{"formula": "gaseous TiCl(OMe)2", "case": "name: chlorodimethoxotitanium", "xc": "ωB97M-V without VV10//ωB97X-D3(BJ)", "remark": "not checked against measurements", "mean static electronic polarizability [Å³]": 13.0}
{"formula": "gaseous WOCl", "case": "name: chlorooxotungsten", "xc": "ωB97M-V without VV10//ωB97X-D3(BJ)", "remark": "not checked against measurements", "mean static electronic polarizability [Å³]": 8.92}
{"formula": "gaseous SiMe(OMe)3", "case": "name: trimethoxy(methyl)silane", "xc": "ωB97M-V without VV10//ωB97X-D3(BJ)", "remark": "not checked against measurements", "mean static electronic polarizability [Å³]": 12.7}
{"formula": "gaseous RuF2(CO)4", "case": "name: tetracarbonyldifluororuthenium", "xc": "ωB97M-V without VV10//ωB97X-D3(BJ)", "remark": "not checked against measurements", "mean static electronic polarizability [Å³]": 13.7}
{"formula": "gaseous HCOCl", "case": "name: formyl chloride", "xc": "ωB97M-V without VV10//ωB97X-D3(BJ)", "remark": "not checked against measurements", "mean static electronic polarizability [Å³]": 4.75}
{"formula": "gaseous ZrCl4(thf)", "case": "name: tetrachloro(tetrahydrofuran)zirconium", "xc": "ωB97M-V without VV10//ωB97X-D3(BJ)", "remark": "not checked against measurements", "mean static electronic polarizability [Å³]": 21.8}
{"formula": "gaseous Rh(O2CH)", "case": "name: (formato)rhodium", "xc": "ωB97M-V without VV10//ωB97X-D3(BJ)", "remark": "not checked against measurements", "mean static electronic polarizability [Å³]": 6.70}
{"formula": "gaseous Mo(PhEt)(CO)2", "case": "name: dicarbonyl(ethylbenzene)molybdenum", "xc": "ωB97M-V without VV10//ωB97X-D3(BJ)", "remark": "not checked against measurements", "mean static electronic polarizability [Å³]": 24.3}
{"formula": "gaseous PbI3", "case": "name: lead triiodide", "xc": "ωB97M-V without VV10//ωB97X-D3(BJ)", "remark": "not checked against measurements", "mean static electronic polarizability [Å³]": 26.0}
{"formula": "gaseous TaF", "case": "name: tantalum monofluoride", "xc": "ωB97M-V without VV10//ωB97X-D3(BJ)", "remark": "not checked against measurements", "mean static electronic polarizability [Å³]": 10.8}
{"formula": "gaseous GeMe3(SiMe3)", "case": "name: trimethyl(trimethylsilyl)germane", "xc": "ωB97M-V without VV10//ωB97X-D3(BJ)", "remark": "not checked against measurements", "mean static electronic polarizability [Å³]": 20.3}
{"formula": "gaseous MoO", "case": "name: molybdenum monoxide", "xc": "ωB97M-V without VV10//ωB97X-D3(BJ)", "remark": "not checked against measurements", "mean static electronic polarizability [Å³]": 10.3}
{"formula": "gaseous MoMe(CO)2", "case": "name: dicarbonyl(methyl)molybdenum", "xc": "ωB97M-V without VV10//ωB97X-D3(BJ)", "remark": "not checked against measurements", "mean static electronic polarizability [Å³]": 13.6}
{"formula": "gaseous CuCl(NH3)", "case": "name: amminechlorocopper", "xc": "ωB97M-V without VV10//ωB97X-D3(BJ)", "remark": "not checked against measurements", "mean static electronic polarizability [Å³]": 7.50}
{"formula": "gaseous WOI", "case": "name: iodooxotungsten", "xc": "ωB97M-V without VV10//ωB97X-D3(BJ)", "remark": "not checked against measurements", "mean static electronic polarizability [Å³]": 12.1}
{"formula": "gaseous RuOCl", "case": "name: chlorooxoruthenium", "xc": "ωB97M-V without VV10//ωB97X-D3(BJ)", "remark": "not checked against measurements; a ground state's spin is unsure", "mean static electronic polarizability [Å³]": 8.23}